1. Ge3Si3N8 (Imm2), neutral N vacancy (site 3 of 4), 28-atom cell: HSE03 calculated widest gap near the Fermi level 0.816 eV, calculated gap between filled and empty levels 0.000 eV
2. ordered Sc0.6Al0.4N (C2/m): DFT-PBEsol lattice constant a 10.14 Å, lattice constant b 9.190 Å, lattice constant c 7.473 Å